LaMg3As3 in R-3 by r²SCAN+rVV10 => elastic tensor component C15 -6.0 GPa
Ca2TiSnSi2O10 in P-1 by r2SCAN => elastic tensor component C44 76.2 GPa, elastic tensor component C55 72.9 GPa, elastic tensor component C66 84.0 GPa, elastic tensor component C14 -5.5 GPa, elastic tensor component C15 36.6 GPa, elastic tensor component C16 -51.0 GPa
Li2Al2Si4O11(OH)2·H2O in P1 by r2SCAN => elastic tensor component C24 -3.1 GPa, elastic tensor component C25 13.4 GPa, elastic tensor component C26 -6.5 GPa, elastic tensor component C34 5.1 GPa, elastic tensor component C35 8.1 GPa, elastic tensor component C36 -4.1 GPa
Sr2ScNi3As4 in P-4m2 by r2SCAN => elastic tensor component C11 145 GPa, elastic tensor component C12 58.7 GPa, elastic tensor component C13 56.9 GPa, elastic tensor component C33 129 GPa, elastic tensor component C44 54.4 GPa, elastic tensor component C66 36.1 GPa
Ca4Ag3 in R-3m by r2SCAN => elastic tensor component C11 43.0 GPa, elastic tensor component C12 26.9 GPa, elastic tensor component C13 24.6 GPa, elastic tensor component C33 42.2 GPa, elastic tensor component C44 12.9 GPa, elastic tensor component C14 1.3 GPa
Ti2Ni2RhIrGa2 in P-4m2 by r2SCAN => elastic tensor component C11 323 GPa, elastic tensor component C12 98.5 GPa, elastic tensor component C13 188 GPa, elastic tensor component C33 233 GPa, elastic tensor component C44 111 GPa, elastic tensor component C66 22.7 GPa
NaAlAs2O7 in P21/c by r2SCAN => elastic tensor component C46 7.9 GPa
RbCrUO6 in P21/c by r²SCAN+U => elastic tensor component C46 -5.4 GPa
Y4Co3Ga16 in P4/mmm by r2SCAN => elastic tensor component C11 181 GPa, elastic tensor component C12 66.5 GPa, elastic tensor component C13 47.3 GPa, elastic tensor component C33 186 GPa, elastic tensor component C44 58.7 GPa, elastic tensor component C66 84.7 GPa
Ir2InB2 in I4/mmm by r2SCAN => elastic tensor component C11 326 GPa, elastic tensor component C12 110 GPa, elastic tensor component C13 151 GPa, elastic tensor component C33 310 GPa, elastic tensor component C44 58.6 GPa, elastic tensor component C66 67.8 GPa
C30H32N2O2S2Si2 in P-1 by r²SCAN+rVV10 => elastic tensor component C24 -1.3 GPa, elastic tensor component C25 1.3 GPa, elastic tensor component C26 -3.0 GPa, elastic tensor component C34 1.8 GPa, elastic tensor component C35 0.8 GPa, elastic tensor component C36 1.6 GPa
Ca6Ge2ON in Fm-3m by r2SCAN => elastic tensor component C11 109 GPa, elastic tensor component C12 39.4 GPa, elastic tensor component C44 50.8 GPa